## Pt3In2Sb [Cmcm], (010) surface, 7.1 Å slab
DFT-r2SCAN results
γ_surf: 0.9 J m-2